Simulation summary

Within rVV10, LuHAt2 (space group P6_3/mmc) (at a pressure of 2 GPa) is found to have a lowest optical phonon at the zone centre (negative if imaginary) of 16.74 cm⁻¹.

MgMnCo2 (space group P4/mmm) (-2.25% biaxial strain in the (001) plane, other dimensions held) was studied in PET-OMat-S (machine-learned potential), where its lowest optical phonon at the zone centre (negative if imaginary) equals 201.7 cm⁻¹.

Within GGA-PBEsol, Hg3MgS3Te (space group Pmn2_1) is found to have a lowest optical phonon at the zone centre (negative if imaginary) of 20.21 cm⁻¹.

Within HISS, CdO (space group Fm-3m) (-1.6% biaxial strain in the (001) plane) is found to have a lowest optical phonon at the zone centre (negative if imaginary) of 200.6 cm⁻¹.

Within r2SCAN+D3(BJ), SiTe2 (silicon ditelluride) (space group Ibam) is found to have a lowest optical phonon at the zone centre (negative if imaginary) of 44.28 cm⁻¹.

Within PBE0, Sr4N2HCl (space group R-3m) is found to have a lowest optical phonon at the zone centre (negative if imaginary) of 42.03 cm⁻¹.

Within HSE, calcium indium tin oxide (CaIn2SnO6) (space group R3) (at a pressure of 6 GPa) is found to have a lowest optical phonon at the zone centre (negative if imaginary) of 140.9 cm⁻¹.

Within r²SCAN, Mg5SeTe4 (space group I-4m2) (-3% (001) biaxial strain, out-of-plane dimension fixed) is found to have a lowest optical phonon at the zone centre (negative if imaginary) of 37.00 cm⁻¹, a mean electronic relative permittivity of 4.896, a long-wavelength refractive index (mean over directions) of 2.213 and a birefringence (extraordinary less ordinary index) of 0.012.

indium aluminum nitride (InAl4N5) (space group R-3m) was studied in r²SCAN, where its lowest optical phonon at the zone centre (negative if imaginary) equals 121.7 cm⁻¹, its mean lattice thermal conductivity at 300 K equals 18.02 W/(m K), its lattice thermal conductivity across the c axis at 300 K equals 21.02 W/(m K), its lattice thermal conductivity along the c axis at 300 K equals 12.01 W/(m K) and its mean lattice thermal conductivity at 300 K with a single isotope of each element equals 18.04 W/(m K).

Within GGA-PBEsol, Ba2CdO3 (space group Immm) is found to have a lowest optical phonon at the zone centre (negative if imaginary) of -133.3 cm⁻¹, a mean electronic relative permittivity of 5.017 and a long-wavelength refractive index (mean over directions) of 2.240.

Within GGA-PBEsol, cadmium mercury telluride (CdHg3Te4) (space group Amm2) is found to have a lowest optical phonon at the zone centre (negative if imaginary) of 19.03 cm⁻¹.

Within PET-MAD-S 1.6 (machine-learned potential), Ti3GaC2 (space group P63/mmc) is found to have a lowest optical phonon at the zone centre (negative if imaginary) of 78.73 cm⁻¹.

the Co-Au-Cu-Sn compound CoAu2CuSn2 (space group Immm) was studied in GGA-PBEsol (remark: not the ground state), where its lowest optical phonon at the zone centre (negative if imaginary) equals 53.60 cm⁻¹.

Al4Se3S3 (space group Cm) (uniaxially strained by -0.5% along [001]) was studied in rVV10, where its lowest optical phonon at the zone centre (negative if imaginary) equals 51.42 cm⁻¹.

Within DFT-LDA, SiCl3 (space group R-3) (at a pressure of 4 GPa) is found to have a lowest optical phonon at the zone centre (negative if imaginary) of 63.48 cm⁻¹.

silver zinc indium sulfide (AgZnInS3) (space group Cm) was studied in PET-OMAD-S (machine-learned potential), where its lowest optical phonon at the zone centre (negative if imaginary) equals 42.66 cm⁻¹.